RPA@PBEsol predicts that Co2AlTi [P4/mmm] (remark: doubtful: it includes the strain energy of another functional's geometry) has an energy of mixing from TiCo and AlCo in the Pm-3m structure of -30.79 meV/atom.